Calculated properties

| Formula | Space group | Case | Method | Remark | Result |
|---|---|---|---|---|---|
| monoclinic ordered Zr0.5Ti0.5Au3 | C2/m | - | OFR2 | - | density of states within about 0.4 eV of the Fermi level 0.619 states/eV per atom |
| Sc4Os7Ge6 | Im-3m | neutral Os vacancy (6-fold site), 34-atom cell | revTPSS | - | density of states within about 0.4 eV of the Fermi level 0.674 states/eV per atom |
| orthorhombic IrRuRh4Ni2Al8 | Imm2 | - | r2SCAN | - | density of states within about 0.4 eV of the Fermi level 0.359 states/eV per atom; energy of mixing from RuRh2NiAl4 and IrRh2NiAl4 in the Amm2 structure 2.372 meV/atom |
| orthorhombic La3Pt4Ge2Si2 | Immm | neutral Pt-site vacancy (V_Pt) (4-fold site), periodic cell with 33 atoms | PBEsol | - | density of states within about 0.4 eV of the Fermi level 0.646 states/eV per atom |
| cubic WPt12 | Im-3 | neutral C interstitial (C_i), periodic cell with 26 atoms | HSE06 | - | density of states within about 0.4 eV of the Fermi level 0.684 states/eV per atom |
| trigonal NbTi2Si2C5 | P3m1 | Si-site Ga (Ga_Si) (site 1 of 2), on 1 of 8 sublattice sites | r2SCAN | - | density of states within about 0.4 eV of the Fermi level 0.278 states/eV per atom |
| rhombohedral VMoMnFeAl | R3m | Al-site In (In_Al), on 1 of 7 sublattice sites | HSE06 | - | density of states within about 0.4 eV of the Fermi level 0.372 states/eV per atom |
| Sc5PtNi4 | P4/mmm | neutral Pt-on-Sc antisite (site 2 of 3), 40-atom cell | PBEsol | - | density of states within about 0.4 eV of the Fermi level 0.641 states/eV per atom |
| trigonal ordered Hf0.5Zr0.5C | P-3m1 | - | HSE06 | - | density of states within about 0.4 eV of the Fermi level 0.108 states/eV per atom |
| hexagonal Mg2LaZn3 | P6/mmm | Mg-site Cu (Cu_Mg), on 1 of 12 sublattice sites | PBEsol | - | density of states within about 0.4 eV of the Fermi level 0.457 states/eV per atom |
| cubic PdAgZn2 | Fm-3m | Pd-site Pt (Pt_Pd), on 1 of 8 sublattice sites | PBEsol | - | density of states within about 0.4 eV of the Fermi level 0.308 states/eV per atom |
| tetragonal HfZr2Cu | P4/mmm | neutral Zr self-interstitial (Zr_i), periodic cell with 32 atoms | PBEsol | - | density of states within about 0.4 eV of the Fermi level 0.990 states/eV per atom |
| monoclinic Hf3Cr2Mn7 | C2/m | neutral Hf-site vacancy (V_Hf) (16-fold site), periodic cell with 36 atoms | r2SCAN | doubtful | density of states within about 0.4 eV of the Fermi level 0.823 states/eV per atom; spin polarisation near the Fermi level -16.99 % |
| monoclinic TaNb2C3 | C2/m | C-site Si (Si_C) (site 1 of 2), on 1 of 18 sublattice sites | PBEsol | - | density of states within about 0.4 eV of the Fermi level 0.347 states/eV per atom |
| monoclinic Ta2WS5Se | Cm | S-site N (N_S) (site 3 of 3), on 1 of 20 sublattice sites | rVV10 | - | density of states within about 0.4 eV of the Fermi level 0.522 states/eV per atom |
| UPdSb2 | P4/nmm | neutral Pd interstitial, 32-atom cell | mBEEF | - | density of states within about 0.4 eV of the Fermi level 0.876 states/eV per atom; spin polarisation near the Fermi level 2.74 %; net spin moment of the cell 0.628 μB; largest spin moment on one atom 2.405 μB |
| trigonal Sc3Ni8In | P3m1 | neutral Sc-site vacancy (V_Sc) (next to 12 Ni and 4 Sc), periodic cell with 36 atoms | PBEsol | - | density of states within about 0.4 eV of the Fermi level 0.936 states/eV per atom |
| hexagonal MnFe2Ni | P-6m2 | neutral Mn-site vacancy (V_Mn), periodic cell with 36 atoms | PBEsol | doubtful | density of states within about 0.4 eV of the Fermi level 1.271 states/eV per atom; spin polarisation near the Fermi level -12.41 %; net spin moment of the cell 19.23 μB; largest spin moment on one atom 1.456 μB |
| cubic Co4InSe8 | F-43m | neutral In antisite on the Co site (In_Co), periodic cell with 26 atoms | PBEsol | - | density of states within about 0.4 eV of the Fermi level 0.616 states/eV per atom |
| rhombohedral Ni2Se3 (0001) surface | R-3c | 5.2 Å thin film | PBEsol | - | density of states within about 0.4 eV of the Fermi level 0.843 states/eV per atom; spin polarisation near the Fermi level -14.44 %; largest spin moment on one atom 0.677 μB |
| tetragonal PtPd12In3 | P4/mmm | In-site Ag (Ag_In) (site 1 of 2), on 1 of 6 sublattice sites | PBEsol | - | density of states within about 0.4 eV of the Fermi level 1.003 states/eV per atom |
| triclinic Ca3NiGa3 | P-1 | - | LDA | - | density of states within about 0.4 eV of the Fermi level 0.672 states/eV per atom |
| Pt2ZnSi2 | C2/m | Ge substituting for Si, 12.5% Ge | HISS | - | density of states within about 0.4 eV of the Fermi level 0.198 states/eV per atom |
| monoclinic Ce2AuP2O | C2/m | - | r2SCAN | - | density of states within about 0.4 eV of the Fermi level 0.639 states/eV per atom; spin polarisation near the Fermi level 76.04 %; largest spin moment on one atom 0.886 μB |